Calculated properties

| Formula | Method | Result |
|---|---|---|
| Cmce Bi2TeO6(010) on Fd-3m Ca2Ta2O7(100) | r2SCAN+rVV10 | minimum interfacial distance 1.99 Å; interface dipole barrier -0.435 eV |
| Fm-3m Ag(111) on F-43m ZrCoBi(110), fit 3 | r2SCAN+rVV10 | minimum interfacial distance 2.71 Å; interface dipole barrier 0.680 eV |
| hexagonal Mg(10-10) on top of hexagonal ZnO(10-10) | r2SCAN+rVV10 | minimum interfacial distance 1.93 Å; interface dipole barrier -1.09 eV |
| fcc Rh(110) on top of rhombohedral LaAlO3(10-14) | r2SCAN+rVV10 | minimum interfacial distance 2.06 Å; interface dipole barrier 0.396 eV |
| orthorhombic Pt3Ge2(001) on top of orthorhombic FeP2(010) | r2SCAN+rVV10 | minimum interfacial distance 2.27 Å; interface dipole barrier -0.338 eV |
| tetragonal Nb5Se4(100) on top of cubic BaF2(110) | r2SCAN+rVV10 | minimum interfacial distance 3.18 Å; interface dipole barrier 0.141 eV |
| L21 Co2MnGe(100) on top of hexagonal Al5C3N(0001) | r2SCAN+rVV10 | minimum interfacial distance 2.05 Å; interface dipole barrier 0.967 eV |
| α-Al(100) on top of wurtzite-derived Mg2PN3(100) | r2SCAN+rVV10 | minimum interfacial distance 1.94 Å; interface dipole barrier 2.44 eV |
| hexagonal La(0001) on top of cubic C(111) | r2SCAN+rVV10 | minimum interfacial distance 2.32 Å |
| fcc Cu(110) on top of cuprite Cu2O(110) | r2SCAN+rVV10 | minimum interfacial distance 2.04 Å; interface dipole barrier 0.560 eV |
| bcc Mo(111) on top of hexagonal MoSe2(0001) | r2SCAN+rVV10 | minimum interfacial distance 2.51 Å; interface dipole barrier -0.560 eV |
| I41/amd TiO2(112) on R-3c LaAlO3(01-12) | r2SCAN+rVV10 | minimum interfacial distance 1.82 Å |